Calculated properties

Hf$_5$TiSi$_4$ (P4/m) was studied in MS2 (remark: doubtful: it includes the strain energy of another functional's geometry), where its mixing energy relative to Hf$_3$Si$_2$ and Ti$_3$Si$_2$ in the P4/mbm structure equals -0.349 meV per atom. Within MS2, Hf$_3$Ti$_3$Si$_4$ (Amm2) (remark: doubtful: it includes the strain energy of another functional's geometry) is found to have a mixing energy relative to Hf$_3$Si$_2$ and Ti$_3$Si$_2$ in the P4/mbm structure of 32.37 meV per atom.